Computed values

HSE06 predicts that a defect pair of zinc substituting for indium and hafnium substituting for indium in bixbyite indium sesquioxide (space group Ia-3) (charge +1, spin 1/2, on the In site with 6 O at a mean 2.19 Å and the In site with 6 O at a mean 2.19 Å, about C1 symmetry, nucleus: In with 6 O at 2.12 to 2.34 Å, 4.77 Å from the atom with the most spin) (remark: a lower, rearranged state exists; the isotropic part lacks core polarization) has a smallest-magnitude principal value of the ¹¹⁵In hyperfine tensor of -140 MHz, an A(¹¹⁵In) principal value (second largest in magnitude) of -148 MHz and a largest-magnitude principal value of the ¹¹⁵In hyperfine tensor of -148 MHz.